Formula; Space group; Case; Functional; Remark; Result
Mo3ReS6Se2; Cm, no. 8; chlorine on the sulfur site (Cl_S) (site 1 of 6), 16.7% Cl; PBE+D3(BJ); -; "lattice constant a 25.66 Å; lattice constant b 3.147 Å; lattice constant c 5.478 Å; mean distance from the doped site to its 3 nearest neighbours 2.723 Å; change in volume per atom 1.853 %"
B2NAs; Cm; -; PBE; -; formation energy -0.05 eV/atom
Al4P3As; R3m; -; PBEsol; -; "lowest optical phonon at the zone centre (negative if imaginary) 67.17 cm⁻¹; mean electronic relative permittivity 8.605; long-wavelength refractive index (mean over directions) 2.933; birefringence (extraordinary less ordinary index) -0.002"
MoNiP; P-62m, no. 189; neutral phosphorus-on-molybdenum antisite (P_Mo), 27-atom cell; r2SCAN+SOC; -; density of states within about 0.4 eV of the Fermi level 0.531 states/eV per atom
Mg3CdS4; C2/m, no. 12; -; mBJ; -; computed band gap 3.05 eV
Zn5SeTe4; R3m, no. 160; -; PBEsol; -; computed smallest direct gap 0.678 eV
W2MoSiGe5; C2; -; PBE; -; formation energy 0.02 eV/atom
ZrNCl; R-3m; -; SevenNet-0+D3(BJ) (machine-learned potential); -; formation energy -1.92 eV/atom
Fe3Co2; R-3m; (0001) surface, 4.1 Å film; PBE; -; largest spin moment on one atom 2.693 μB
AlIn2B3N6; P31m, no. 157; -; PBEsol; -; mean electron effective mass 0.31 m_e
WMoSi4; Cmme, no. 67; (110) surface, 3.9 Å film; rev-vdW-DF2; -; density of states within about 0.2 eV of the Fermi level 0.623 states/eV per atom
Al3InAsSb3; R3m, no. 160; (11-20) surface, 13.0 Å film; PBEsol+D3(BJ); -; electron affinity 4.39 eV
HfZrGe2; Pmmn; (100) surface, 7.9 Å film; PBE; -; "mean distance to the nearest neighbour 2.728 Å; distance between the film's outermost nuclei 6.250 Å; shortest distance between two atoms 2.698 Å"
PtSTe; P-3m1, no. 164; neutral platinum vacancy defect (Vac_Pt) (next to 6 Te), 24-atom cell, from the pure elements; PBE+D3(BJ); -; formation energy 1.67 eV
Li2Sr; Fd-3m; La substituting for Sr, 1 in 16; LDA; doubtful: it includes the strain energy of another functional's geometry; substitution energy 0.57 eV
YScTa2Ga4As4; C222, no. 21; -; PBEsol; -; formation energy -0.45 eV/atom
SrLa; P-6m2; (11-20) surface, 11.6 Å film; PBEsol; -; work function 2.59 eV
mackinawite (FeS); -; -; LDA; -; "density of states within about 0.2 eV of the Fermi level 0.549 states/eV per atom; mean Fermi velocity 3.083 10⁵ m/s"
Hf2ZrS6; -; nanosheet; r2SCAN; -; electron affinity 5.18 eV
InAlP2; P3m1, no. 156; -; RPBE; doubtful: it includes the strain energy of another functional's geometry; formation energy -0.41 eV/atom
GeC2O6; C222, no. 21; -; MACE-MPA-0+D3(BJ) (machine-learned potential); -; volume 10.6 Å³/atom
HfZrS4; C2/m; sheet, 3 layers; LDA; -; ionization energy 6.56 eV
Mn3S2Se; Immm, no. 71; (010) surface, 9.8 Å film; PET-OMat-S (machine-learned potential); -; surface energy 0.27 J/m2
BaCd2Sb2; P-3m1; (10-11) surface, 3.7 Å film; PBE; -; electron affinity 3.25 eV